Calculated properties

crystal, system, method, remark, net Mo gain per ALD cycle at a substrate temperature of 100 °C [atoms/nm²], net Mo gain per ALD cycle at a substrate temperature of 200 °C [atoms/nm²], net Mo gain per ALD cycle at a substrate temperature of 300 °C [atoms/nm²]
"thermal ALD of Mo on Mo(110) from MoH2(EtCp)2, then O2, then NH3", "doses: 10 Pa for 2 s then 100 Pa for 10 s then 100 Pa for 10 s, with 5 s purges", a mean-field microkinetic model on rev-vdW-DF2 (worse than guessing on published processes), "this model missed its lab check; the precursor already loosens a ligand as it lands; the model has no sink for the precursor's carbon, so any that stays limits growth; saturation is unsure, as dense layers rebuild the surface; no growth of Mo, with solid MoO2 favoured; that may be false, as this functional puts deposition too far uphill", 0.00, 0.00, 0.00